compound	space group	case	theory	remark	phonon thermal conductivity degradation (T = 300 K) [%]	thermal resistivity increment ΔW (300 K) [m K/kW]
4H-carborundum	P6_3mc	vanadium atom occupying a C lattice site, 4H polytype, quasi-cubic C site, neutral charge state with 3 unpaired electrons, V relaxed off-site into an interstitial–vacancy-like pair, defect concentration 1 × 10²⁰ cm⁻³, directionally averaged	r²SCAN + T-matrix and Boltzmann transport	this method missed its lab check; leaves out scattering by the defect's spin or reorientation	60	3.5